Calculated properties

Ca2Zn3Se2Te3 (R3m) / PBE / heat of formation: -0.90 eV atom⁻¹
LiRhAl2 (Fm-3m) / PBEsol / heat of formation: -0.70 eV atom⁻¹
Ru2CoPdSi8 (R-3m) / SevenNet-0 (machine-learned potential) / heat of formation: -0.40 eV atom⁻¹
cubic SnO2 (Pa-3) / PBE+D2 (remark: doubtful: it includes the strain energy of another functional's geometry) / heat of formation: -1.73 eV atom⁻¹ [lab value: SnO2 (tetragonal, P42/mnm): formation enthalpy = -580.7 kJ/mol (298 K)]